compound  symmetry  theory  remark  formation energy [eV per atom]  observed
Mg$_{2}$Cd$_{4}$S$_{3}$Se$_{3}$  P-3m1  MACE-MPA-0 (machine-learned potential)  -  -0.8  -
6H-cadmium(II) iodide  P-3m1  r²SCAN  doubtful: it includes the strain energy of another functional's geometry  -0.9  CdI2 (CdI2 type, P-3m1): formation enthalpy = -48 kcal/mol (298 K)
Mo4SeS7  Cm  MACE-MPA-0+D3(BJ) (machine-learned potential)  -  -1.0  -
indium gallium arsenide InGaAs$_{2}$  P3m1  PET-OMat-S (machine-learned potential)  -  -0.3  -
hafnium titanium copper germanide HfTiCu$_{2}$Ge$_{2}$  Cmmm  PBE  -  -0.5  -
GaB$_{2}$P$_{3}$  I-4m2  PBEsol  -  -0.3  -
lead titanium tin oxide Pb$_{2}$TiSnO$_{6}$  Amm2  revPBE  doubtful: it includes the strain energy of another functional's geometry  -1.7  -
Pb$_{2}$GeSn  P3m1  LDA  doubtful: it includes the strain energy of another functional's geometry  0.3  -